{"compound": "As2 B4 P1 Sb1", "space_group": "Cm, #8", "system": "neutral phosphorus-on-antimony antisite, 48-site supercell, all Δμ = 0 relative to the elemental phases", "method": "PET-MAD-S 1.6 (machine-learned potential)", "remark": "doubtful: the cell isn't fully relaxed", "formation enthalpy [eV]": -1.6}
{"compound": "NbRh2Zn", "space_group": "I4/mmm", "system": "(100) surface, 8.1 Å film", "method": "LDA", "density of electronic states g(E) within roughly 0.2 eV on either side of the Fermi level [states/eV per atom]": 0.867}